Computed values

Q: What does r2SCAN+D3(BJ)-ATM give for trigonal Zn4SSe3 (11-20) [No. 156] (9.8 Å thin film)?
A: The ionization potential is 6.09 eV.

Q: What does vdW-DF-C09 give for a zirconium dopant on a scandium site in tetragonal Sc4Ru3In [No. 123] (1 out of 16)?
A: The density of states within about 0.4 eV of the Fermi level is 0.528 states/eV per atom.

Q: What does r2SCAN+rVV10 give for a sheet of PbFI [P4/nmm] (1 layer)?
A: The ionization potential is 6.86 eV.

Q: What does PET-MAD-S 1.6 (machine-learned potential) give for a neutral C interstitial in Ta2Mo3CrC6 [P3m1] (48-atom cell, from the pure elements)?
A: The defect formation energy is -0.07 eV.

Q: What does vdW-DF give for a vanadium dopant on a tantalum site in tetragonal Sr3Ta2O7 [No. 139] (1 out of 4) (remark: doubtful: it includes the strain energy of another functional's geometry)?
A: The substitution energy is -1.06 eV.

Task: estimate the r2SCAN result for orthorhombic Ta3NbRu2 [No. 38].
Answer: energy of formation -0.31 eV per atom

Task: estimate the AM05 result for a bismuth dopant on a tin site in trigonal BaGaSnH [No. 156] (1 out of 9) (remark: doubtful: it includes the strain energy of another functional's geometry).
Answer: substitution energy 0.15 eV

Task: estimate the r2SCAN result for orthorhombic Sr2InGaO5 [No. 46].
Answer: calculated band gap 2.17 eV

Q: What does HSE06 give for rhombohedral Ni3AuSn6 (11-20) [No. 166] (6.4 Å thin film) (remark: doubtful: it includes the strain energy of another functional's geometry)?
A: The surface energy is 0.85 J/m².

Task: estimate the r2SCAN result for Cd substituting for Cu in CuBS2 [I-42d] (1 in 10).
Answer: lattice constant a 5.042 Å, lattice constant c 9.016 Å, mean distance from the doped site to its 4 nearest neighbours 2.461 Å and change in volume per atom 1.886 %

Task: estimate the PET-MAD-S 1.6 (machine-learned potential) result for monoclinic Ag4Al2Ga [No. 6].
Answer: shear modulus (Hill average) 25.19 GPa, Young's modulus (Hill average) 68.87 GPa, highest zone-centre vibration of the computed cell 310.0 cm⁻¹, energy of mixing from Ag4Al3 and Ag4Ga3 in the R3m structure 1.586 meV/atom, Poisson's ratio (Hill average) 0.367 and longitudinal speed of sound in a polycrystal 3.906 km/s

Q: What does HISS give for a neutral tantalum monovacancy (site 3 of 3) in orthorhombic Ta3W2N5 [No. 38] (50-site supercell)?
A: The density of states within about 0.4 eV of the Fermi level is 0.215 states/eV per atom.